DFT results

tetragonal Au4 Ca1 Pd1 Pt1 in I-4m2 by r2SCAN → bulk modulus B0 135 GPa